Calculated properties

MgAl2GeP4 (Pc, No. 7) by r2SCAN → density 2.68 g/cm³, energy above competing phases 23 meV/atom, cohesive energy 3.84 eV/atom
LuHf2IrGeAs (Pmmn) by r2SCAN → density 12.19 g/cm³, energy above competing phases 36 meV/atom, cohesive energy 6.29 eV/atom, states at Fermi level 0.29 per eV per atom
BeMnHfO4 (Pnma, No. 62) by r2SCAN+U → density 6.51 g/cm³, energy above competing phases 105 meV/atom
CuInMo2O8 (P-1) by r2SCAN → density 4.08 g/cm³, energy above competing phases 41 meV/atom, cohesive energy 5.16 eV/atom
Zr2NbCTe (Cmcm, No. 63) by PBEsol → density 7.82 g/cm³, energy above competing phases 69 meV/atom, states at Fermi level 0.59 per eV per atom
C8P4N12S8 (P-1, No. 2) by r2SCAN+rVV10 → density 1.89 g/cm³, energy above competing phases 229 meV/atom, cohesive energy 4.87 eV/atom
Mg16SnSi7O32 (Cm, No. 8) by r2SCAN0 → density 3.80 g/cm³
SbTeS (P-1, No. 2) by r2SCAN+rVV10 → density 5.32 g/cm³, energy above competing phases 30 meV/atom, cohesive energy 2.98 eV/atom
Li2PtSi3 (P6_3/mmc, No. 194) by r2SCAN → density 5.64 g/cm³, energy above competing phases -47 meV/atom, cohesive energy 4.33 eV/atom, states at Fermi level 0.03 per eV per atom
TlBaSnNbO6 (F-43m, No. 216) by r2SCAN → density 7.87 g/cm³, cohesive energy 5.46 eV/atom
RbErZnSe3 (Cmcm) by r2SCAN+rVV10 → density 5.56 g/cm³, energy above competing phases -9 meV/atom
Ta3Ga2B4 (Immm, No. 71) by r2SCAN → density 11.81 g/cm³, energy above competing phases 89 meV/atom, cohesive energy 6.59 eV/atom, states at Fermi level 0.23 per eV per atom
IrTe3 (Im-3, No. 204) by r2SCAN+rVV10 → density 8.59 g/cm³, energy above competing phases 265 meV/atom, cohesive energy 3.80 eV/atom, states at Fermi level 0.66 per eV per atom [lab value: IrTe3 (phase not stated): density 9.5 g/cm³ (298 K)]
Zr3As (P4_2/n, No. 86), no spin by r2SCAN → density 6.97 g/cm³, cohesive energy 5.82 eV/atom, states at Fermi level 0.677 per eV per atom
V6N5 (Cmmm, No. 65) by r2SCAN → density 6.00 g/cm³, cohesive energy 5.89 eV/atom, states at Fermi level 0.555 per eV per atom
MnFeRh2 (Fm-3m, No. 225) by r2SCAN → density 9.55 g/cm³, cohesive energy 5.06 eV/atom, states at Fermi level 0.288 per eV per atom